Computed values

Cd2MgS3 (Immm) was studied in DFT-HSE06, where its calculated energy gap equals 1.7 eV.
Within DD-RSH-CAM, AlYN2 (P3m1) (+3% uniaxial strain along [1-100]) is found to have a calculated energy gap of 3.1 eV.
Cd2SiO4 (C2/m) was studied in DFT-HSE06, where its calculated energy gap equals 2.4 eV.
Rb2Sc2F4Br3Cl (I4mm) (-3% biaxial strain in the (001) plane) was studied in DFT-HSE06, where its calculated energy gap equals 5.1 eV.
Within DFT-HSE06, AgPdO2 (Pmmm) (-1% biaxial strain in the (001) plane) is found to have a calculated energy gap of 0.0 eV.
Within DFT-HSE06, CuBOSe (Cc) is found to have a calculated energy gap of 2.2 eV.
Within DFT-HSE06, ZrRb2Cl2I4 (C2/m) (+0.5% biaxial strain in the (001) plane) is found to have a calculated energy gap of 2.9 eV.
When PtTi3 (A15, Pm-3n) is measured, the band gap is 0 eV (a metal, no gap). Within DFT-PBEsol, PtTi3 (P6_3/mmc) is found to have a calculated energy gap of 0.0 eV.
Within WC, LaScRu (P4/nmm) is found to have a calculated energy gap of 0.0 eV.
Within B3PW91, MgCN2 (R-3m) is found to have a calculated energy gap of 2.0 eV.
Measurements on unstrained SiC (15R, R3m) find a band gap of 3.05 eV (indirect, exciton gap). 15R-SiC (R3m) (-0.8% biaxial strain in the (11-20) plane) was studied in DFT-HSE06, where its calculated energy gap equals 2.8 eV.
Within DFT-PBEsol, VRb2I3F (Immm) is found to have a calculated energy gap of 0.0 eV.
Within OFR2, AlPOSe3 (P1) is found to have a calculated energy gap of 2.0 eV.
Measurements on unstrained BeSe (F-43m) find a band gap of 4.2 eV. zinc-blende BeSe (F-43m) (+0.8% biaxial strain in the (110) plane) was studied in TASK, where its calculated energy gap equals 3.9 eV.
NiAs-type NbS (-1.5% biaxial strain in the (10-10) plane) was studied in DFT-HSE06, where its calculated energy gap equals 0.0 eV.
Y2H2Se3S (Pm) was studied in DD-r²SCANH, where its calculated energy gap equals 3.4 eV.
Within HSE12s+SOC, Al4Pt2Ru (R-3m) (+2% uniaxial strain along [0001], other dimensions held) is found to have a calculated energy gap of 0.0 eV.
Experiment gives unstrained Pt (Fm-3m) a band gap of 0 eV (a metal, no gap). Within DFT-HSE06, Pt (Fm-3m) (+1% biaxial strain in the (110) plane) is found to have a calculated energy gap of 0.0 eV.
Al9MoNb2 (Fmmm) was studied in MS2, where its calculated energy gap equals 0.0 eV.
Within AM05, Fe10TiHf (C2/m) (remark: doubtful) is found to have a calculated energy gap of 0.0 eV.
GaAlFe6Si4 (I4/mmm) was studied in DFT-PBEsol, where its calculated energy gap equals 0.0 eV.
Within DSH, Sc4SrBaS4Se4 (C222) is found to have a calculated energy gap of 4.2 eV.
Within DFT-r2SCAN, In2CdSeTe3 (P1) is found to have a calculated energy gap of 1.3 eV.
BiBa4AsO8 (Cmmm) (+1.5% uniaxial strain along [100], other dimensions held) was studied in DFT-r2SCAN, where its calculated energy gap equals 1.9 eV.